DFT results

LiCuNbBr7 (C2/m); TASK; TASK-calculated energy separation between the lowest direct gap and the fundamental gap: 0.04 eV
LiAsO2 (Pca21, no. 29); HSE06; theoretical smallest direct gap: 5.46 eV